First-principles data

Q: What does r²SCAN give for Co3 Ti3 V2 [No. 71]?
A: The net spin moment is 0.31 μ_B/atom.

Task: estimate the r²SCAN result for HgGeZn2Te4 [C2/m].
Answer: heat of formation -0.14 eV atom⁻¹

Q: What does rev-vdW-DF2 give for Br1 H1 Se1 Ti1 [No. 160] (remark: without LO-TO splitting)?
A: The top zone-centre optical mode is 1099 1/cm.

Task: estimate the PET-OMAD-S (machine-learned potential) result for Sr2W2N5 [C2/m].
Answer: cell volume per atom 15.5 Å³/atom